Task: estimate the r2SCAN+rVV10 shifted to the HSE06 gap result for CsTiSe2 (C2/c).
Answer: refractive index extrapolated to infinite wavelength 2.18, electronic contribution to the dielectric constant 4.75, refractive index at 589 nm 2.34, birefringence in the long-wavelength limit 0.406, optical birefringence at 589 nm 0.558 and direct absorption edge (α = 1 μm⁻¹) 2.04 eV

Task: estimate the r2SCAN meta-GGA result for Li2PbSiSe3S (Cm, no. 8).
Answer: mean Bader charge on lithium atoms 0.89 e, mean Bader charge on lead atoms 1.06 e, mean Bader charge on silicon atoms 2.38 e, mean Bader charge on selenium atoms -1.27 e and mean Bader charge on sulfur atoms -1.41 e

Q: What does r2SCAN+U give for MgMn5Ti(PO4)6 (P1, no. 1)?
A: The energy above hull (E_hull) is 73 meV/atom and the ρ_calc is 3.23 g/cm³.

Task: estimate the r2SCAN meta-GGA result for CeCo2GeN (Cmcm, no. 63).
Answer: maximum ρλ over the transport axes 40.6 ×10⁻¹⁶ Ω m²

Q: What does r2SCAN meta-GGA give for V6Rh5Ir (C2/m, no. 12)?
A: The bulk elastic modulus is 239 GPa.

Task: estimate the r2SCAN meta-GGA result for BaCaPd2As2 (P-3m1, no. 164).
Answer: Ba 5p orbital occupancy per atom 6.0, occupied Ba 5p band center relative to the Fermi level -13.22 eV, Pd 4d orbital occupancy per atom 9.4, occupied Pd 4d band center relative to the Fermi level -2.80 eV, As 4s orbital occupancy per atom 1.7 and occupied As 4s band center relative to the Fermi level -10.67 eV

Q: What does r2SCAN+U give for Fr4NpO5 (I4, no. 79)?
A: The magnitude of the Np spin magnetic moment with spin-orbit coupling is 0.92 μ_B and the net spin moment with SOC is 0.94 μB per formula unit.

Task: estimate the r2SCAN meta-GGA result for UPdCu4 (F-43m, no. 216).
Answer: magnitude of CQ(Cu) 23.8 MHz and frequency of the uppermost Cu NQR line 11.9 MHz